bare cubic TaN(100), distorted, reaction hexyne → C6H10* (in which its C bonds to the surface's N; hexyne = 3-hexyne), 1.54 nm² cell by r²SCAN+rVV10 (remark: a structure isn't fully relaxed; the ideal slab's distortion is peculiar to this cell) → atoms-in-molecules (AIM) charge of the reacting Ta atom at the transition state 1.88 e, atoms-in-molecules (AIM) charge of the reacting N atom at the transition state -1.56 e